Computed values

ZrCoSi(001) surface (space group Pnma) (10.6 Å thin film) was studied in LDA, where its density of states within about 0.2 eV of the Fermi level equals 0.883 states/eV per atom.

Within r2SCAN+D3(BJ), Pt<sub>3</sub>Sb<sub>2</sub>(110) surface (space group Ibam) (11.1 Å thin film) is found to have a work function of 4.6 eV.

Within optPBE-vdW, a 2D sheet of MgBrAt (space group C2/m) (layer count 1) is found to have an ionization energy of 5.9 eV.

A neutral lead-on-germanium antisite defect in PbGe<sub>2</sub>Br<sub>6</sub> (space group R-3m) (36-atom host supercell, chemical potentials taken from the elemental phases) was studied in vdW-DF-C09 (remark: doubtful: it includes the strain energy of another functional's geometry), where its formation energy equals -0.8 eV.

Within PET-MAD-S 1.6 (machine-learned potential), Cs<sub>3</sub>H<sub>2</sub>F (space group I4/mmm) is found to have a volume of 30 Å³/atom.

Within r2SCAN+rVV10, Ir<sub>3</sub>Ni<sub>7</sub>(110) surface (space group C2/m) (10.4 Å thin film) is found to have a density of states within about 0.2 eV of the Fermi level of 1.767 states/eV per atom.

LaCu<sub>2</sub>InO<sub>4</sub>(11-20) surface (space group P-3m1) (3.6 Å thin film) was studied in r²SCAN, where its surface energy equals 0.6 J/m2.

Ag<sub>4</sub>CuS<sub>2</sub>(0001) surface (space group R-3m) (7.1 Å thin film) was studied in GGA-PBEsol, where its surface energy equals 0.2 J/m2.

Within SOGGA11, a neutral vacancy on the zinc sublattice (site 1 of 3) in Pt<sub>2</sub>Cu<sub>3</sub>Zn<sub>3</sub> (space group Pmmm) (32-site supercell) is found to have a density of states within about 0.4 eV of the Fermi level of 0.273 states/eV per atom.

Within HSE, a neutral scandium-on-bismuth antisite defect in Sc<sub>2</sub>Ti<sub>2</sub>BiSb (space group I4mm) (30-atom host supercell, chemical potentials taken from the elemental phases) (remark: doubtful: it includes the strain energy of another functional's geometry) is found to have a formation energy of 3.3 eV.

Within HSE, the (100) surface of BaCuBSe3 (space group C2/m) (10.3 Å film) (remark: doubtful: the cells may differ in a second way, such as a distortion that only some of them made, so their differences needn't come from the stated change) is found to have a calculated band gap of 1.8 eV.

Within PET-MAD-S 1.6+D3(BJ) (machine-learned potential), SrTiF<sub>6</sub>(11-20) surface (space group R-3m) (10.7 Å thin film) is found to have a surface energy of 0.3 J/m2.

Within HSE, Fe<sub>5</sub>CoRh<sub>2</sub> (space group I4/mmm) (remark: doubtful: it includes the strain energy of another functional's geometry) is found to have an energy of mixing from Fe5Rh3 and Fe5Co3 in the Im-3m structure of 4.319 meV/atom.

The (110) surface of MgLa2O4 (space group Cmce) (10.0 Å film) was studied in GGA-PBEsol, where its calculated smallest direct gap equals 3.284 eV.

An iron dopant on a cobalt site in CoC<sub>4</sub>N<sub>6</sub> (space group Pnnm) (1 in every 4 substituted) was studied in LDA, where its net spin moment of the cell equals 3 μB and its largest spin moment on one atom equals 0.862 μB.

Within r²SCAN, the (110) surface of MgVRu2 (space group P4/mmm) (6.3 Å film) is found to have a surface energy of 2.4 J/m2.

Hf<sub>2</sub>Ta<sub>3</sub>Nb<sub>3</sub>C<sub>8</sub> (space group C2/m) was studied in r²SCAN, where its lattice constant a equals 11.04 Å, its lattice constant b equals 6.372 Å and its lattice constant c equals 6.387 Å.

A neutral vacancy on the iron sublattice in FeAl<sub>5</sub> (space group I4/mcm) (24-site supercell) was studied in HSE, where its density of states within about 0.4 eV of the Fermi level equals 0.350 states/eV per atom.

Within GGA-PBEsol, a neutral H interstitial in CsCuF3 (space group I4/mcm) (30-atom cell) is found to have a density of states within about 0.4 eV of the Fermi level of 0.270 states/eV per atom.

Al substituting for Pt in Ta5VPt2 (space group P-4m2) (1 in 8) was studied in r²SCAN, where its substitution energy equals 0.8 eV.

Within GGA-PBEsol, the (001) surface of ZrTaC2 (space group P4/nmm) (9.1 Å film) is found to have a surface energy of 1.8 J/m2.

half-Heusler ZrPdGe(110) surface (10.8 Å thin film) was studied in HISS, where its calculated band gap equals 0.3 eV.

KIBr<sub>2</sub>(11-20) surface (space group R-3m) (7.9 Å thin film) was studied in SCAN, where its electron affinity equals 3.8 eV.

Within GGA-PBEsol, AcBr2I (space group Cmcm) is found to have a transverse speed of sound in a polycrystal of 1.586 km/s and an elastic Debye temperature of 164.4 K.